First-principles data

formula, space group, method, remark, formation energy [eV atom⁻¹]
TaNbWMo, F-43m, r2SCAN, -, -0.1
YSrSi, "I4/mmm, #139", PBEsol, -, -0.5
AlMnH6, "R-3, #148", PBEsol, -, 0.2
Ba4SSe3, "R-3m, #166", MS-B86bl, doubtful: it includes the strain energy of another functional's geometry, -2.1
Pd2Ti3Hf, "P4mm, #99", r2SCAN, -, -0.5
Al5CuO8, "F-43m, #216", RPA@r²SCAN, -, -3.0
Sc3S2, R-3m, rev-vdW-DF2, -, -1.7
AlNiPtTi, "F-43m, #216", optB88-vdW, -, -0.8
GaHg2CuS4, "I-42m, #121", LDA, doubtful: it includes the strain energy of another functional's geometry, -0.5
Ga2S2Se, "Cc, #9", HSE06, -, -0.7
BeGeAs2, I-42d, PET-OMat-S+D3(BJ) (machine-learned potential), -, -0.1
HgP2, "Pna21, #33", optB88-vdW, -, -0.1
Ni2PdRu, "P4/mmm, #123", r2SCAN, "doubtful: a missing or small moment may come from starting with too little spin, or none", 0.3
Cu3Nb, "Pm-3m, #221", SevenNet-0 (machine-learned potential), -, 0.1
SiGe4C, "P3m1, #156", PBEsol, -, 0.4
In4AuPtSc6, "I4/mmm, #139", HSE06, -, -0.7